First-principles data

Calculations on spinel V2MnO4 with PBE+D3 (remark: D3 may have made this false) yield a c33 of 223 GPa, a c44 of 43.7 GPa and a c66 of 43.7 GPa. Calculations on chalcopyrite CdGeAs2 with PBE+D3 yield a c33 of 75.7 GPa, a c44 of 38.0 GPa and a c66 of 36.1 GPa. As measured, it has a C33 of 83.4 GPa (tetragonal, single crystal, 298 K), a C44 of 42.1 GPa (chalcopyrite, single crystal, 290 K, ultrasonic wave velocity) and a C66 of 40.8 GPa (chalcopyrite, single crystal, 290 K, ultrasonic wave velocity).